Simulation summary

Formula, Space group, Method, Remark, Average electron effective mass [m₀]
Na5HCl4, I4/mmm, TASK, doubtful, 0.48
rhombohedral RbICl6, "R-3m, #166", r²SCAN, doubtful, 0.64